formula, symmetry, theory, inverse range of the screening [Å⁻¹]
CdBe4Te5, Imm2, a fit to the RPA's screening (on r2SCAN's bands), 1.20
MgNiIn4Al4F30, P-1, a fit to the RPA's screening (on r2SCAN's bands), 1.42
LaZnAsTe, P3m1, a fit to the RPA's screening (on r2SCAN's bands), 1.21
Na2HfGeO5, P4/nmm, a fit to the RPA's screening (on r2SCAN's bands), 1.36
CaY2Te4, R-3m, a fit to the RPA's screening (on r2SCAN's bands), 1.18
Mg3ZnTe4, P-43m, a fit to the RPA's screening (on r2SCAN's bands), 1.11
Bi12SnO20, I23, a fit to the RPA's screening (on r2SCAN's bands), 1.29
sapphire (Al2O3), -, a fit to the RPA's screening (on r2SCAN's bands), 1.52
Mg2Hg8SeS9, P-4m2, a fit to the RPA's screening (on r2SCAN's bands), 1.18
Y3ScS6, Ia-3, a fit to the RPA's screening (on r2SCAN's bands), 1.25
CdTe, I-43d, a fit to the RPA's screening (on r2SCAN's bands), 1.14
KAu3S2, P-3m1, a fit to the RPA's screening (on r2SCAN's bands), 1.20